When Fe3V2O8 (space group C2/m, no. 12) is calculated with DFT-r2SCAN, the formation energy per atom is -2.05 eV/atom.
When CsRb2Bi (space group Fm-3m, no. 225) is calculated with r2SCAN with spin-orbit coupling, the signed inversion gap at the r2SCAN level (positive if normal, negative if inverted) is 0.65 eV.
When ordered Cd0.5Zn0.5As2 (space group F222, no. 22) is calculated with DFT-r2SCAN, the magnetic moment is 0.00 μ_B/atom.
We ran DFT-r2SCAN on Na2MgSi (space group P4/nmm, no. 129) and found that its magnetic moment is 0.00 μ_B/atom.
When BaMnCr2O8 (space group C2/m) is calculated with DFT-r2SCAN, the magnetic moment is 0.00 μ_B/atom.
We ran DFT-r2SCAN on Li8Tc6O25 (space group P1, no. 1) and found that its formation energy per atom is -1.78 eV/atom.
When LiGa2O3(OH) (space group Pm) is calculated with DFT-r2SCAN, the cell volume per atom is 9.0 A^3/atom.
We ran G0W0 with spin-orbit coupling on KIrS2 (space group R-3m, no. 166) and found that its calculated energy gap is 2.24 eV.
We ran r2SCAN+U on LiMnWCl6 (space group P312) and found that its density is 3.75 g/cm^3.
We ran DFT-PBE on Cu2HfTe3 (space group C2/m, no. 12) and found that its magnetic moment is 0.00 μ_B/atom.
When Cu3TeS3Br (space group R3m, no. 160) is calculated with r2SCAN+rVV10, the formation energy per atom is -0.23 eV/atom.
When Mn5As2O12 (space group R-3) is calculated with DFT-r2SCAN, the cell volume per atom is 10.2 A^3/atom.
When URuB4 (space group Pbam, no. 55) is calculated with DFT-r2SCAN (remark: the magnetic order is undecided), the magnetic moment is 0.00 μ_B/atom.
When TiRuP2 (space group P2_1/m, no. 11) is calculated with the learned potential PET-MAD, at its own relaxed structure and not DFT's, the equilibrium volume predicted by a machine-learned interatomic potential is 14.71 A^3/atom, the MLFF-predicted E_form after MLFF relaxation is -0.905 eV/atom and the ML-potential decomposition energy (negative if stable, all structures relaxed with the same potential) is 108 meV atom⁻¹.
When Li3InCl6 (space group Fmmm, no. 69) is calculated with r2SCAN+rVV10, the magnetic moment is 0.00 μ_B/atom.
When GeH4 (space group P2_12_12_1, no. 19) is calculated with r2SCAN+D4, the density is 1.91 g/cm^3 and the decomposition energy (negative if stable) is 100 meV atom⁻¹.
When Ta2ReTc (space group Fm-3m, no. 225) is calculated with DFT-PBEsol, the magnetic moment is 0.00 μ_B/atom.
We ran DFT-r2SCAN on orthorhombic LiO2 and found that its formation energy per atom is -0.99 eV/atom.
We ran r2SCAN+rVV10 on Rh3Te4 (space group R-3m, no. 166) and found that its magnetic moment is 0.00 μ_B/atom.
We ran DFT-PBE on Ta4Os4Rh (space group I4/mmm, no. 139) and found that its cell volume per atom is 16.0 A^3/atom.
We ran DFT-r2SCAN on ordered SrMnSb0.5As1.5 (space group Imm2, no. 44) and found that its magnetic moment is 0.00 μ_B/atom.
When Na4Al2Si4O13 (space group I-42m, no. 121) is calculated with DFT-r2SCAN, the calculated minimum direct energy gap is 2.14 eV.
We ran r2SCAN+U on Ca2MnSbO6 (space group P-1, no. 2) and found that its maximum magnetic moment on an individual atom is 3.35 μB, its magnetization is 0.00 T and its energy change from FM to the most stable non-FM ordering is -3 meV per magnetic atom.
When SrAgTeF (space group P4/nmm, no. 129) is calculated with DD-r2SCANH with spin-orbit coupling, the calculated energy gap is 2.56 eV.